MgP2O6 in P-31m by r2SCAN meta-GGA -> bulk elastic modulus 190 GPa
Cu7Sn in Fm-3m by vdW-DF2 -> bulk elastic modulus 105 GPa
MgGeTeO6 in P312, on the lattice of CdGeTeO6 by r2SCAN meta-GGA -> bulk elastic modulus 80 GPa
Pt2CuAgGa4 in Pm by MACE-MPA-0 (machine-learned potential) -> bulk elastic modulus 88 GPa
L12 CrPt3 by HSE06 hybrid DFT -> bulk elastic modulus 208 GPa
Sr2HfPtO6 in Fm-3m by MACE-MPA-0 (machine-learned potential) -> bulk elastic modulus 162 GPa
ordered Mg0.25Cd0.75Se0.75Te0.25 in Amm2 by r2SCAN meta-GGA -> bulk elastic modulus 48 GPa
MgLaAgSn2 in I-4m2 by PET-MAD-S 1.6 (machine-learned potential) -> bulk elastic modulus 63 GPa
Al6N2P3As in P3m1 by r2SCAN meta-GGA -> bulk elastic modulus 104 GPa
Hf4SnS3Se7 in P3m1 by PET-MAD-S 1.6+D3(BJ) (machine-learned potential) -> bulk elastic modulus 36 GPa
TlScF6 in R-3 by SevenNet-0 (machine-learned potential) -> bulk elastic modulus 29 GPa
Ca3NbAu4 in P4/mmm by DFT (PBEsol) -> bulk elastic modulus 75 GPa
hcp Y in P63/mmc by MACE-MPA-0 (machine-learned potential) -> bulk elastic modulus 43 GPa [measured: bulk modulus = 41.2 GPa (298 K)]
ordered LiGa0.5Al0.5Se0.75S1.25 in P1 by PET-MAD-S 1.6+D3(BJ) (machine-learned potential) -> bulk elastic modulus 46 GPa
Mo3Si5Ge in C2 by DFT (PBEsol) -> bulk elastic modulus 214 GPa
Sr2ZnBN3 in P4/mmm by MACE-MPA-0 (machine-learned potential) -> bulk elastic modulus 86 GPa